compound; case; functional; remark; result
amorphous Ta2O5 with 4.7 OH per nm²; "surface O atom (bonded to 2 H and Ta; donating an H bond to Cl; 2.0 Å below the adsorbate-free surface's top heavy atom) beside reacted HCl (split into Cl (on Ta) and H (on O)), coverage 0.79 per nm²"; r2SCAN+rVV10; "one small patch, and a learned potential made the glass; the surface is metastable, as it has a lower form; other products may be lower"; "shortest bond length O-H 0.97 Å; longest bond length O-H 0.99 Å; bond length O-Ta 2.33 Å; hydrogen-bond length from H to its acceptor (donated to Cl) 2.24 Å"
AlN(0001) with three OH and one H₂O per four outermost Al atoms, one on each; "O atom (in a molecule with no bond to the surface; bonded to 3 H; donating 3 H bonds to O) of intact adsorbed H2O, surface concentration Γ = 1.00 nm⁻²"; r2SCAN+rVV10; "the slab has an unscreened polarization field; the surface is metastable, as it has a lower form"; "shortest bond length O-H 1.02 Å; longest bond length O-H 1.11 Å; shortest hydrogen-bond length from H to its acceptor (donated to O) 1.32 Å; height above the adsorbate-free surface's top heavy atom 1.5 Å"
(1̄11)-oriented monoclinic HfO₂ after surface hydroxylation (2.3 × 10¹⁴ terminal and 2.3 × 10¹⁴ bridging OH groups/cm²); "surface O atom (bonded to 2 H and Hf; donating an H bond to O; 0.1 Å above the adsorbate-free surface's top heavy atom) beside reacted SF4 (split into F3S (on O) and F (on Hf)), surface concentration Γ = 0.76 nm⁻²"; r2SCAN+rVV10; other products may be lower; "shortest bond length O-H 0.97 Å; longest bond length O-H 0.99 Å; bond length O-Hf 2.25 Å; hydrogen-bond length from H to its acceptor (donated to O) 1.80 Å"
(0001)-oriented hexagonal La₂O₃ with a hydroxylated surface carrying 10.0 OH sites per nm²; "surface O atom (bonded to 2 H and 2 La; donating 2 H bonds to O; 0.2 Å above the adsorbate-free surface's top heavy atom) beside reacted SiH2I2 (split into H2ISi (on O) and I (on La)), surface concentration Γ = 0.83 nm⁻²"; r2SCAN+rVV10; "one of several forms of this termination; the surface is metastable, as it has a lower form; other products may be lower"; "shortest bond length O-H 0.97 Å; longest bond length O-H 1.02 Å; shortest bond length O-La 2.58 Å; longest bond length O-La 3.00 Å; shortest hydrogen-bond length from H to its acceptor (donated to O) 1.53 Å"